Computed values

PET-OMAD-S+D3(BJ) (machine-learned potential) predicts that Be2F3I (space group Cm) ([010] axis strained uniaxially by +0.5%) has an energy relative to the unstrained cell of 0.138 meV/atom and a uniaxial stress, positive in tension of 0.495 GPa.
r2SCAN meta-GGA predicts that MoFeIr2 (space group P4/mmm) (remark: without LO-TO splitting) has a highest zone-center phonon of 205 cm-1.
r2SCAN meta-GGA gives MoPd3Si5 (space group P3m1) (keeping the MoNi3Si5 lattice) a mean distance to the nearest neighbour of 2.313 Å and a mean distance from the Pd site to its 8 nearest neighbours of 2.366 Å.
HSE06 hybrid DFT predicts that Sc4ZrZn5 (space group P4/mmm) has a volume of 19 Å³/atom.
SCAN gives Cd3MgS2Se2 (space group Cmmm) (remark: doubtful: it includes the strain energy of another functional's geometry) a formation energy of -0.8 eV/atom.
SevenNet-l3i5 (machine-learned potential) predicts that Li2CaMgI6 (space group R3) has a volume of 34 Å³/atom.
rev-vdW-DF2 gives As2Ga2S3Te3 (space group R3m) (under biaxial strain of -0.5% in the (0001) plane) (remark: doubtful: the average over energy may be far from the value at the Fermi level itself, and can even change the other way) a density of states within about 0.2 eV of the Fermi level of 0.205 states/eV per atom.
DFT (PBEsol) predicts that Mg2Pb2P3As (space group C2) (remark: doubtful: the gap is so narrow that the bands may be inverted) has a hole mass (harmonic mean over directions) of 0.106 m_e.